We ran DFT-r2SCAN on a slab model of the (101) surface of BiF2Sr2 (~8 Å thick, indexed on the ordered crystal's axes, outermost F replaced by Cl) and found that its electronic density of states near the Fermi level (within about 0.2 eV) is 0.291 states/eV per atom.
We ran DFT-r2SCAN on the (100) surface of tetragonal Cu2Ge2U (I4/mmm) (t_film = 4.0 Å) and found that its electronic density of states near the Fermi level (within about 0.2 eV) is 0.489 states/eV per atom, its spin polarisation in the vicinity of the Fermi level is 42.94 % and its largest local magnetic moment (spin contribution) is 2.643 μ_B.
When the (001) surface of Ti2Au (I4/mmm) (5.6 Å film) is calculated with DFT-r2SCAN, the electronic density of states near the Fermi level (within about 0.2 eV) is 2.435 states/eV per atom.
We ran WC on hexagonal Bi2PdSn3Sr3 (P-62m) and found that its electronic density of states near the Fermi level (within about 0.2 eV) is 0.486 states/eV per atom.
We ran DFT-r2SCAN on a slab model of the (11-20) surface of C2TiV2 (~7 Å thick, indexed on the ordered crystal's axes, outermost Ti replaced by Mo) and found that its electronic density of states near the Fermi level (within about 0.2 eV) is 0.528 states/eV per atom, its spin polarisation in the vicinity of the Fermi level is -3.92 % and its largest local magnetic moment (spin contribution) is 0.813 μ_B.
We ran vdW-DF-cx on the (10-10) surface of TiRhP (P-62m) (10.8 Å film) and found that its electronic density of states near the Fermi level (within about 0.2 eV) is 0.944 states/eV per atom.
When the (110) surface of tetragonal CoRuSc2 (P4/mmm) (t_film = 4.4 Å) is calculated with DFT-r2SCAN, the electronic density of states near the Fermi level (within about 0.2 eV) is 0.841 states/eV per atom, the spin polarisation in the vicinity of the Fermi level is -28.67 % and the largest local magnetic moment (spin contribution) is 1.650 μ_B.
When a (010) film of Au2Zn2Al (about 14 Å thick (on the ordered crystal's own axes), with Ni for the outermost Au) is calculated with DFT-HSE06 (remark: doubtful: the cells may differ in a second way, such as a distortion that only some of them made, so their differences needn't come from the stated change), the electronic density of states near the Fermi level (within about 0.2 eV) is 0.265 states/eV per atom.
When tetragonal CdZr (P4/nmm) is calculated with DFT (LDA), the electronic density of states near the Fermi level (within about 0.2 eV) is 0.728 states/eV per atom and the average band velocity magnitude at EF is 3.915 10⁵ m/s.
We ran HSE12s on the (010) surface of orthorhombic ordered ScSe0.8S0.2 (Immm) (t_film = 10.7 Å) and found that its electronic density of states near the Fermi level (within about 0.2 eV) is 0.560 states/eV per atom.
When the (010) surface of PdNi2P (Cmcm) (8.3 Å film) is calculated with HSE03, the electronic density of states near the Fermi level (within about 0.2 eV) is 0.375 states/eV per atom.
We ran vdW-DF-cx on a slab model of the (11-20) surface of LaSr2Te3 (roughly 9 Å in thickness, corresponding to a {110} face of the cubic parent) and found that its electronic density of states near the Fermi level (within about 0.2 eV) is 0.327 states/eV per atom.
We ran DFT-HSE06 on the (010) surface of monoclinic BiIn4 (C2/m) (t_film = 7.0 Å) and found that its electronic density of states near the Fermi level (within about 0.2 eV) is 0.383 states/eV per atom.
When the (010) surface of CaNi2In2 (C2/m) (6.0 Å film) is calculated with DFT-HSE06, the electronic density of states near the Fermi level (within about 0.2 eV) is 0.443 states/eV per atom.
When the (101) surface of tetragonal Ir2Sc3Zn (P4/mmm) (t_film = 12.1 Å) is calculated with r²SCAN+D3(BJ)-ATM, the electronic density of states near the Fermi level (within about 0.2 eV) is 0.558 states/eV per atom.
When a slab model of the (110) surface of PdPtSc2 (thickness ≈ 9 Å, Ni substituted for the outermost Pd) is calculated with DFT-HSE06, the electronic density of states near the Fermi level (within about 0.2 eV) is 0.440 states/eV per atom.